Simulation summary

| compound | case | functional | remark | result |
|---|---|---|---|---|
| freestanding HfO2 membrane with (011) faces and 8 cation layers, derived from the polar oIII polymorph (Pca2_1) | polar axis along c, 3 O per surface replaced by 2 F each, per 37 Å² cell | r2SCAN+rVV10 | not checked against measurements | average M–O_3c bond length on the negative polar face 2.07 angstrom; average net Bader charge of O with 3 cation neighbors at the P− surface -1.28 e |
| freestanding (100)-oriented tetragonal Hf0.5Zr0.5O2 (P42/nmc) thin film with a thickness of 8 cation layers | 5 H2O adsorbed on each side of the slab per 37 Å² cell, Hf and Zr on alternating planes, indexed to a 3.6 × 3.6 × 5.2 Å bulk cell | r2SCAN+rVV10 | not checked against measurements; some molecules are loosely bound and turn easily; sensitive to the arrangement of H | average metal–oxygen bond distance for O bonded to 3 cations on the side with the higher vacuum level 2.08 angstrom; mean atoms-in-molecules (AIM) charge per O atom bonded to 3 cations at the face whose vacuum level lies higher -1.30 e; mean bond distance of OH attached to 1 cation on the side with the higher vacuum level 2.03 angstrom; average Bader charge of OH bonded to 1 cation on the surface with the higher vacuum level -0.68 e; avg. bond length of OH bound to 3 cations (higher-E_vac face) 2.32 angstrom; mean net charge per OH from Bader analysis (bound to 3 cations, higher-vacuum-level face) -0.70 e |